DFT results

Formula & Symmetry & System & Functional & Remark & Result \\
\hline
Al3GaP4 & P-43m, cubic & platinum dopant on an aluminum site (Pt(Al)), ordered alloy & DD-RSH-CAM & - & luminescence band width at 300 K for capture of a hole by the defect with charge -1 0.27 eV \\
CoO (100) surface, no adsorbates & - & reaction Co* + 2 HCl(g) + 2 CO(g) → Co vacancy holding 2 H + CoCl2(CO)2(g) at a top Co atom (originally bonded to 5 O), simulation cell with a 1.42 nm² cross-section parallel to the surface & HSE06-D3(BJ)//r2SCAN+rVV10 & not checked against measurements; a structure isn't fully relaxed; another spin state is close in energy & energy of the overall reaction per atom removed -0.90 eV \\